DFT results

Ga2Al3N5 (space group R3m), neutral N vacancy (site 1 of 5), 40-atom cell, from the pure elements; HSE06 hybrid DFT (remark: doubtful: it includes the strain energy of another functional's geometry); ΔEf 4.2 eV
cubic InSc2Mg (space group Fm-3m), neutral V_Mg, 32-atom supercell, elemental reference states; HSE06 hybrid DFT (remark: doubtful: it includes the strain energy of another functional's geometry); ΔEf 1.0 eV
La2Ni3Ga2 (space group P21/m), neutral La vacancy (12-fold site), 28-atom cell, from the pure elements; AM05 (remark: doubtful: it includes the strain energy of another functional's geometry); ΔEf 3.3 eV
orthorhombic GaZn5Mn2 (space group Pbam), neutral V_Mn, 32-atom supercell, elemental reference states; DFT (PBEsol); ΔEf 0.8 eV
rhombohedral Y8Ge3TeSe4 (space group R-3m), neutral B_i, 32-atom supercell, elemental reference states; DFT (PBEsol); ΔEf 2.1 eV
cubic SnAlV6 (space group Pm-3), neutral v_Sn, 32-atom supercell, elemental reference states; DFT-LDA (remark: doubtful: it includes the strain energy of another functional's geometry); ΔEf 4.3 eV
tetragonal AlZn2LiO4 (space group I-42m), neutral V_Zn, 40-atom supercell, elemental reference states; r2SCAN meta-GGA; ΔEf 6.7 eV
orthorhombic InSc2N3 (space group Pmmm), neutral V_N (site 4 of 4), 48-atom supercell, elemental reference states; r²SCAN+D3(BJ)-ATM; ΔEf 4.5 eV
orthorhombic WNb5C2N4 (space group Imm2), neutral V_Nb (site 3 of 3), 24-atom supercell, elemental reference states; r2SCAN meta-GGA; ΔEf 5.2 eV
La6RuIr2Rh (space group R3), neutral Ru-on-Ir antisite (next to 6 La and 1 Ru), 30-atom cell, from the pure elements; DFT (PBEsol); ΔEf 1.1 eV
trigonal Ag3Pt2Sc3 (space group P31m), neutral V_Ag, 24-atom supercell, elemental reference states; HSE06 hybrid DFT (remark: doubtful: it includes the strain energy of another functional's geometry); ΔEf 1.2 eV
monoclinic BiCu4Au8 (space group C2/m), neutral Bi_Au (site 2 of 4), 26-atom supercell, elemental reference states; r²SCAN+SOC (remark: doubtful: it includes the strain energy of another functional's geometry); ΔEf 0.6 eV
monoclinic ordered Hf0.5Ti0.5GeO4 (space group P2), neutral H_i, 24-atom supercell, elemental reference states; MACE-MPA-0 (machine-learned potential); ΔEf -0.5 eV
orthorhombic Ga6Ti5Hf (space group Immm), neutral Hf_Ga (next to 4 Ga, 2 Hf and 6 Ti), 36-atom supercell, elemental reference states; HSE06 hybrid DFT (remark: doubtful: it includes the strain energy of another functional's geometry); ΔEf 2.1 eV
RbPb2Br5 (space group I4/mcm), neutral Rb vacancy, 32-atom cell, from the pure elements; PBEsol+D3(BJ) (remark: doubtful: it includes the strain energy of another functional's geometry); ΔEf 5.5 eV
monoclinic TiTa5C5Si (space group Cm), neutral C_i, 36-atom supercell, elemental reference states; r²SCAN+SOC (remark: doubtful: it includes the strain energy of another functional's geometry); ΔEf 1.7 eV